First-principles data

clean adatom-covered Si(111)-(2×2) surface, reaction AsH3(g) → AsH2* + H* (dissociative adsorption; AsH2 goes to the Si adatom and H to the Si rest atom) at an adatom and the nearest rest atom (bare Si and bare Si), 1.54 nm² supercell by transition-state theory on HSE06-D3(BJ)//r2SCAN+rVV10 (remark: r2SCAN+rVV10 missed its lab check on barriers) -> log10 of the rate of crossing the barrier in s⁻¹ (from the gas at 1 Torr, per free site, 600 °C) 4.3, log10 of the rate of crossing the barrier in s⁻¹ (from the gas at 1 Torr, per free site, 800 °C) 4.0, log10 of the rate of crossing the barrier in s⁻¹ (from the gas at 1 Torr, per free site, 1000 °C) 3.8
α-cristobalite SiO2(101) with 4.9 single silanols per nm², reaction O-SiH2(NEt2)* + H → O-SiH2(NEtCHMe)* + H2 (hydrogen abstraction by a radical; following O-H* + SiH2(NEt2)2 → O-SiH2(NEt2)* + HNEt2; the grafted Si is bonded to one O of the surface), 1.63 nm² cell by transition-state theory on RPBE//r2SCAN+rVV10 (remark: not checked against measurements) -> log10 of the rate of crossing the barrier in s⁻¹ (from the gas at 1 Torr, per free site, 100 °C) 5.2, log10 of the rate of crossing the barrier in s⁻¹ (from the gas at 1 Torr, per free site, 200 °C) 5.2, log10 of the rate of crossing the barrier in s⁻¹ (from the gas at 1 Torr, per free site, 300 °C) 5.2, log10 of the rate of crossing the barrier in s⁻¹ (from the gas at 1 Torr, per free site, 400 °C) 5.2
Si0.5Ge0.5(100)-(2×1), with one H on each dimer atom, etch step (*Ge)2(*SiH)GeF + HF(g) → (*Ge)(*SiH)GeF2 + *GeH (HF breaking the Ge-Ge back bond), 1.22 nm² supercell by transition-state theory on HSE06-D3(BJ)//r2SCAN+rVV10 (remark: r2SCAN+rVV10 missed its lab check on barriers; one random arrangement of the alloy) -> log10 of the rate of crossing the barrier in s⁻¹ (from the gas at 1 Torr, per free site, 25 °C) -19.3, log10 of the rate of crossing the barrier in s⁻¹ (from the gas at 1 Torr, per free site, 250 °C) -9.8, log10 of the rate of crossing the barrier in s⁻¹ (from the gas at 1 Torr, per free site, 600 °C) -4.6, log10 of the rate constant of crossing the barrier in s⁻¹ (from the adsorbed state, 25 °C) -16.9, log10 of the rate constant of crossing the barrier in s⁻¹ (from the adsorbed state, 250 °C) -4.3, log10 of the rate constant of crossing the barrier in s⁻¹ (from the adsorbed state, 600 °C) 2.4